Computed values

Formula	Space group	Functional	Result
Fr2CuAsCl6	Fm-3m, #225	r2SCAN + spin-orbit coupling	valence-band spin splitting 0.00 meV; valence-band spin-splitting constant 0.00 eV Å; conduction band spin-splitting energy 0.00 meV; conduction-band spin-splitting constant α 0.00 eV Å
SrPdUO6	P-31c, #163	r2SCAN + spin-orbit coupling	valence-band spin splitting 0.00 meV; valence-band spin-splitting constant 0.00 eV Å; conduction band spin-splitting energy 0.00 meV; conduction-band spin-splitting constant α 0.00 eV Å
Cs2K2OCl2	I4/mmm	r2SCAN + spin-orbit coupling	valence-band spin splitting 0.00 meV; valence-band spin-splitting constant 0.00 eV Å; conduction band spin-splitting energy 0.00 meV; conduction-band spin-splitting constant α 0.00 eV Å
SrBiSbO6	P-31c, #163	r2SCAN + spin-orbit coupling	valence-band spin splitting 0.00 meV; valence-band spin-splitting constant 0.00 eV Å; conduction band spin-splitting energy 0.00 meV; conduction-band spin-splitting constant α 0.00 eV Å
Rb2KZrOF5	I4mm	r2SCAN + spin-orbit coupling	valence-band spin splitting 4 meV; conduction band spin-splitting energy 0.00 meV
TlPt2S3	R-3m	r2SCAN + spin-orbit coupling	valence-band spin splitting 0.00 meV; valence-band spin-splitting constant 0.00 eV Å; conduction band spin-splitting energy 0.00 meV; conduction-band spin-splitting constant α 0.00 eV Å
Na2Ga2GeO6	C2/m, #12	r2SCAN + spin-orbit coupling	valence-band spin splitting 0.00 meV; valence-band spin-splitting constant 0.00 eV Å; conduction band spin-splitting energy 0.00 meV; conduction-band spin-splitting constant α 0.00 eV Å
Cs2Li2TiTe4	C222, #21	r2SCAN + spin-orbit coupling	valence-band spin splitting 0.00 meV; valence-band spin-splitting constant 0.13 eV Å; conduction band spin-splitting energy 0.00 meV
K2CeI2Cl4	C2/m, #12	r2SCAN + spin-orbit coupling	valence-band spin splitting 0.00 meV; valence-band spin-splitting constant 0.00 eV Å; conduction band spin-splitting energy 0.00 meV; conduction-band spin-splitting constant α 0.00 eV Å
C5H9NO2	P212121	r2SCAN + spin-orbit coupling	valence-band spin splitting 0.00 meV; conduction band spin-splitting energy 0.00 meV
GaSnBrCl2	P2_1/m, #11	r2SCAN + spin-orbit coupling	valence-band spin splitting 0.00 meV; valence-band spin-splitting constant 0.00 eV Å; conduction band spin-splitting energy 0.00 meV; conduction-band spin-splitting constant α 0.00 eV Å
In3Al2F9	R-3c, #167	r2SCAN + spin-orbit coupling	valence-band spin splitting 0.00 meV; valence-band spin-splitting constant 0.00 eV Å; conduction band spin-splitting energy 0.00 meV; conduction-band spin-splitting constant α 0.00 eV Å
RhAsCl2	P3m1	r2SCAN + spin-orbit coupling	valence-band spin splitting 51 meV; conduction band spin-splitting energy 23 meV
K2Cu4Sc4S9	C2/m	r2SCAN + spin-orbit coupling	valence-band spin splitting 0.00 meV; valence-band spin-splitting constant 0.00 eV Å; conduction band spin-splitting energy 0.00 meV; conduction-band spin-splitting constant α 0.00 eV Å
KGaThCl6	P-31c	r2SCAN + spin-orbit coupling	valence-band spin splitting 0.00 meV; valence-band spin-splitting constant 0.00 eV Å; conduction band spin-splitting energy 0.00 meV; conduction-band spin-splitting constant α 0.00 eV Å
C13H13NO3	P-1, #2	r2SCAN + spin-orbit coupling	valence-band spin splitting 0.00 meV; valence-band spin-splitting constant 0.00 eV Å; conduction band spin-splitting energy 0.00 meV; conduction-band spin-splitting constant α 0.00 eV Å
C20H13BrO2S	P-1, #2	r2SCAN + spin-orbit coupling	valence-band spin splitting 0.00 meV; valence-band spin-splitting constant 0.00 eV Å; conduction band spin-splitting energy 0.00 meV; conduction-band spin-splitting constant α 0.00 eV Å
PdSnSe3	C2/m, #12	r2SCAN + spin-orbit coupling	valence-band spin splitting 0.00 meV; valence-band spin-splitting constant 0.00 eV Å; conduction band spin-splitting energy 0.00 meV; conduction-band spin-splitting constant α 0.00 eV Å
Cs2CeSnSe4	P2/m, #10	r2SCAN + spin-orbit coupling	valence-band spin splitting 0.00 meV; valence-band spin-splitting constant 0.00 eV Å; conduction band spin-splitting energy 0.00 meV; conduction-band spin-splitting constant α 0.00 eV Å
HgInAlSe4	I-4, #82	r2SCAN + spin-orbit coupling	valence-band spin splitting 0.00 meV; valence-band spin-splitting constant 0.15 eV Å; conduction band spin-splitting energy 0.00 meV
Sr2MgMoN4	Pmmn, #59	r2SCAN + spin-orbit coupling	valence-band spin splitting 0.00 meV; valence-band spin-splitting constant 0.00 eV Å; conduction band spin-splitting energy 0.00 meV; conduction-band spin-splitting constant α 0.00 eV Å
Cd(PF6)Cl	P1, #1	r2SCAN + spin-orbit coupling	valence-band spin splitting 2 meV; conduction band spin-splitting energy 0.00 meV
Hg3Sb2Br2	P-1, #2	r2SCAN + spin-orbit coupling	valence-band spin splitting 0.00 meV; valence-band spin-splitting constant 0.00 eV Å; conduction band spin-splitting energy 0.00 meV; conduction-band spin-splitting constant α 0.00 eV Å
Na2HgOCl2	Cmcm, #63	r2SCAN + spin-orbit coupling	valence-band spin splitting 0.00 meV; valence-band spin-splitting constant 0.00 eV Å; conduction band spin-splitting energy 0.00 meV; conduction-band spin-splitting constant α 0.00 eV Å
CaH2P4O12	P2_1/c, #14	r2SCAN + spin-orbit coupling	valence-band spin splitting 0.00 meV; valence-band spin-splitting constant 0.00 eV Å; conduction band spin-splitting energy 0.00 meV; conduction-band spin-splitting constant α 0.00 eV Å
Al2TeSe2	I4_1md, #109	r2SCAN + spin-orbit coupling	valence-band spin splitting 0.00 meV; conduction band spin-splitting energy 0.00 meV; conduction-band spin-splitting constant α 0.11 eV Å
C12H28N4O2P2	P-1	r2SCAN + spin-orbit coupling	valence-band spin splitting 0.00 meV; valence-band spin-splitting constant 0.00 eV Å; conduction band spin-splitting energy 0.00 meV; conduction-band spin-splitting constant α 0.00 eV Å
GaGe3Cl7	C2/m, #12	r2SCAN + spin-orbit coupling	valence-band spin splitting 0.00 meV; valence-band spin-splitting constant 0.00 eV Å; conduction band spin-splitting energy 0.00 meV; conduction-band spin-splitting constant α 0.00 eV Å
MgIn2S4	Fd-3m	r2SCAN + spin-orbit coupling	valence-band spin splitting 0.00 meV; valence-band spin-splitting constant 0.00 eV Å; conduction-band split-off energy 0.009 eV; conduction band spin-splitting energy 0.00 meV; conduction-band spin-splitting constant α 0.00 eV Å
AcScMoO6	P312, #149	r2SCAN + spin-orbit coupling	valence-band spin splitting 6 meV; valence-band spin-splitting constant 0.15 eV Å; conduction band spin-splitting energy 1 meV
LaAuO	P4/nmm	r2SCAN + spin-orbit coupling	valence-band spin splitting 0.00 meV; valence-band spin-splitting constant 0.00 eV Å; conduction band spin-splitting energy 0.00 meV; conduction-band spin-splitting constant α 0.00 eV Å
HgCd2S3	Cc, #9	r2SCAN + spin-orbit coupling	valence-band spin splitting 0.00 meV; valence-band spin-splitting constant 0.09 eV Å; conduction band spin-splitting energy 0.00 meV